Simulation summary

formula, space group, case, measured, theory, result
LaCu4Si4, Cmcm, no spin, -, r2SCAN, average volume per atom 15.6 Å^3/atom
MnNi6AlH, P4mm, -, -, r2SCAN, average volume per atom 10.1 Å^3/atom
Y6FeSb2, P-62m, -, -, PBE, ρ_calc 5.65 g cm⁻³; decomposition energy (negative if stable) 9 meV/atom; cohesive energy per atom 4.51 eV per atom; D(EF) 0.88 per eV per atom
KMgSb, P4/nmm, -, -, r2SCAN, magnetic moment per atom 0.00 μB/atom
CoMnF6, R-3, -, -, "r2SCAN+U fit to orders, Monte Carlo", Curie temperature TC by total-energy mapping 24 K
zircon-type ZrSiO4, -, -, -, r2SCAN+rVV10, magnetic moment per atom 0.00 μB/atom
Ba2MoO4, I4/mmm, -, -, PBEsol+DMFT at 600 K, "proportion of states on the magnetic ions at the poorer edge of the DMFT band gap, defined as 0 if the gap is absent or set by a broad band 0.0 %"
LaIrTe, Pnma, -, -, r2SCAN, enthalpy of formation -1.07 eV per atom
Nb4C3, Pm-3m, -, -, r2SCAN, bulk elastic modulus 279 GPa
ThUF9, P422, -, -, r2SCAN+U, ρ_calc 7.70 g cm⁻³; decomposition energy (negative if stable) 61 meV/atom
KTlSeO3, P63, -, -, r2SCAN, ρ_calc 5.10 g cm⁻³; decomposition energy (negative if stable) 18 meV/atom; cohesive energy per atom 3.55 eV per atom
Pb3Mo2F12, P-6, -, -, r2SCAN, computed min. direct gap 2.64 eV
Bi2Se2S, R-3m, -, -, r2SCAN+rVV10, ρ_calc 7.20 g cm⁻³; decomposition energy (negative if stable) -2 meV/atom; cohesive energy per atom 3.16 eV per atom
La3FeSb5, P63/mcm, -, -, r2SCAN, enthalpy of formation -0.92 eV per atom
FeH3, Pm-3m, -, -, r2SCAN, average volume per atom 4.7 Å^3/atom
Ca2Sc2CAs2, I4/mmm, -, -, r2SCAN+rVV10, enthalpy of formation -1.25 eV per atom
MnBr, C2/m, -, -, r2SCAN+U, enthalpy of formation -0.67 eV per atom
CoBr2·2H2O, C2/m, -, -, r2SCAN+rVV10, magnetic moment per atom 0.00 μB/atom
AgP2O6, P21/c, -, -, r2SCAN, ρ_calc 3.47 g cm⁻³; decomposition energy (negative if stable) -28 meV/atom; cohesive energy per atom 4.77 eV per atom
Rb2Si2O5, P21/c, -, -, r2SCAN+rVV10, bulk elastic modulus 30 GPa
RbFeBeAs2, P42/mmc, -, -, r2SCAN+rVV10, computed min. direct gap 0.79 eV
Li2CoRhO4, Imma, element: Li, -, r2SCAN+U, average lithium binding energy Eb 3.97 eV per atom; V_avg for 100% Li extraction 3.97 V; ΔV/V0 on Li insertion (V0 = volume of the Li-free host) 0.2 %; energy above competing phases after complete Li removal 243 meV/atom; strain ε_max on complete Li removal 3.3 %
Tl4Ni3Cl10, I4/mmm, -, -, r2SCAN+U+rVV10, average volume per atom 23.6 Å^3/atom
Gd2Rh4CdPb, P4/mmm, -, -, r2SCAN, shear modulus μ 41 GPa; Young's modulus E 112 GPa
Na2PbP4O12, P4/nbm, -, -, r2SCAN, average volume per atom 12.9 Å^3/atom
K2BaCoO4, I-42m, -, -, r2SCAN+U, maximum atomic magnetic moment μ_max 3.00 μB; μ_0M_s 0.40 T; min(E_non-FM) − EFM 1.5 meV per magnetic atom
CsMn2(PO4)2, I-4, -, -, r2SCAN, ρ_calc 3.08 g cm⁻³; decomposition energy (negative if stable) 66 meV/atom; cohesive energy per atom 5.10 eV per atom
Ba3CuGe5, P-62m, -, -, r2SCAN+rVV10, average volume per atom 26.5 Å^3/atom
CsScBr3, P63/mmc, -, -, r2SCAN+rVV10, average volume per atom 32.2 Å^3/atom
LiAlSiO4, I-4, -, LiAlSiO4 (eucryptite): density = 2.667 g/cm³, HSE06, computed min. direct gap 7.42 eV; ρ_calc 2.60 g cm⁻³; decomposition energy (negative if stable) 70 meV/atom
La(SeO4)Br, C2/m, -, -, r2SCAN, magnetic moment per atom 0.00 μB/atom
Tl2HgF6, P4/mmm, -, -, "the learned potential PET-MAD, at its own relaxed structure and not DFT's", atomic volume predicted by a machine-learning interatomic potential 19.43 Å^3/atom; MLIP formation energy -1.814 eV per atom; energy relative to competing phases (MLIP) 15 meV/atom